Calculated properties

ZrCuAl₂ [#123] was studied in PET-MAD-S 1.6 (machine-learned potential), where its isotropic shear modulus μ (Hill approximation) equals 70.60 GPa, its modulus of elasticity (Hill average) equals 173.3 GPa, its elastic modulus C11 equals 171.0 GPa, its elastic modulus C12 equals 77.41 GPa, its elastic modulus C13 equals 71.00 GPa and its elastic modulus C33 equals 173.3 GPa.
Within PET-MAD-S 1.6 (machine-learned potential), RbLiGeF₆ [#149] is found to have an isotropic shear modulus μ (Hill approximation) of 15.08 GPa, a modulus of elasticity (Hill average) of 38.97 GPa, an elastic modulus C11 of 53.34 GPa, an elastic modulus C12 of 20.63 GPa, an elastic modulus C13 of 19.45 GPa and an elastic modulus C33 of 55.55 GPa.
MgCd₃Zn₂O₆ [#156] was studied in GGA-PBEsol, where its isotropic shear modulus μ (Hill approximation) equals 23.85 GPa, its modulus of elasticity (Hill average) equals 66.87 GPa, its elastic modulus C11 equals 142.4 GPa, its elastic modulus C12 equals 90.32 GPa, its elastic modulus C13 equals 96.86 GPa and its elastic modulus C33 equals 183.2 GPa.
TaIrAl [I4mm] was studied in PET-OMat-S (machine-learned potential), where its isotropic shear modulus μ (Hill approximation) equals 92.29 GPa, its modulus of elasticity (Hill average) equals 240.1 GPa, its elastic modulus C11 equals 356.8 GPa, its elastic modulus C12 equals 106.0 GPa, its elastic modulus C13 equals 165.8 GPa and its elastic modulus C33 equals 232.7 GPa.